Simulation summary

r2SCAN+rVV10 predicts that a Cu_{Fe} center in LiFeP (space group P4/nmm) (1 of 8 replaced) has a density of states within about 0.4 eV of the Fermi energy of 0.351 states/eV per atom.
DFT (LDA) gives a (0001)-oriented surface of GaInO3 (space group R-3) (18.8 Å thin film) a calculated direct band gap of 1.729 eV. Experimentally, bulk GaInO3 (β-Ga2O3 type, C2/m) has a band gap of 3.3 eV (approximate).
DFT-PBEsol predicts that a (001)-oriented surface of RhCu2 (space group I4/mmm) (10.9 Å thin film) has a vacuum work function of 4.35 eV.
SCAN predicts that a two-dimensional crystal of boron nitride (space group P-6m2) (1 ML) (remark: doubtful: it includes the strain energy of another functional's geometry) has a formation energy from the elements of -1.43 eV per atom.